r2SCAN+SOC predicts that La2AgSi3 (space group P-6m2) has a density of states within about 0.2 eV of the Fermi level of 0.521 states/eV per atom.
BEEF-vdW predicts that a S atom occupying an O lattice site (3-fold site) in LuBiO4 (space group C2/c) (1 in 16) (remark: doubtful: it includes the strain energy of another functional's geometry) has a substitution energy of 2.90 eV.
DFT-PBEsol gives the Ca3Mg4 (101) surface (space group I4/mmm) (7.4 Å film) a work function of 3.12 eV.
DFT-PBEsol gives the Hg2ZnSe3 (11-20) surface (space group P3m1) (8.4 Å film) an electron affinity of 4.59 eV.
DFT-HSE06 gives the Ti2BN (100) surface (space group Cmcm) (7.8 Å film) (remark: doubtful: it includes the strain energy of another functional's geometry) a surface energy of 3.10 J/m².
HSE06+D3(BJ) gives a two-dimensional structure of V2CrS6 (space group C2/m) (1 layer) a computed band gap of 0.00 eV.
DFT-PBEsol predicts that the LaScAl2O6 (100) surface (space group Imm2) (5.3 Å film) has a mean distance to the nearest neighbour of 1.913 Å and a shortest distance between two atoms of 1.814 Å.
DFT-PBEsol gives Mg2SnSiAs4 (space group I-4) an elastic constant C13 of 47.07 GPa, an elastic constant C33 of 68.49 GPa, an elastic constant C44 of 34.70 GPa, a Poisson's ratio (Hill average) of 0.312, a longitudinal speed of sound in a polycrystal of 4.671 km/s and a transverse speed of sound in a polycrystal of 2.440 km/s.